Calculated properties

With r2SCAN, we obtain for the Ir/Ru/Ir via interface, fcc Ir(111) on both sides, with 7 atomic planes of hcp Ru(0001) (listed from the bottom up, strained by up to 0.4%, close-packed rows parallel, the two leads twinned) (remark: an idealized interface) an interlayer spacing (between the lower Ir and the Ru) of 2.17 Å and a shortest Ir-Ru distance (between the lower Ir and the Ru) of 2.68 Å.

With r2SCAN, we obtain for the FCC Al (111)/B20 CoSi (001) heterostructure (stacking from bottom to top, 15:5 coincidence cell, strain ≤ 3%, close-packed rows rotated by 3° from one crystal to the next) (remark: an idealized interface) an interlayer spacing (between the lower Al and the upper CoSi) of 2.40 Å, a shortest Al-Si distance (between the lower Al and the upper CoSi) of 2.48 Å and a shortest Al-Co distance (between the lower Al and the upper CoSi) of 2.32 Å.